{"compound": "monoclinic Sb2OTe2", "space_group": "No. 12", "system": "sheet, 2-layer stack", "method": "PBE+D3(BJ)", "hole mass (harmonic mean over directions) [m_e]": 0.438}
{"compound": "tetragonal indium bismuthide", "space_group": "No. 129", "system": "Sn_Bi, 6.25% Sn doping, +0.5% biaxial strain in the (001) plane", "method": "DFT (LDA)", "density of states within about 0.4 eV of the Fermi level [states/eV per atom]": 0.413}
{"compound": "orthorhombic barium cuprate", "space_group": "No. 63", "method": "DFT-PBEsol", "density of states within about 0.2 eV of the Fermi level [states/eV per atom]": 0.171}
{"compound": "trigonal In2Ga3AlN6 (indium gallium aluminum nitride)", "space_group": "No. 156", "system": "neutral V_N (site 1 of 6), 48-atom supercell", "method": "hybrid DFT (HSE06)", "remark": "doubtful", "net spin moment of the cell [μB]": 1}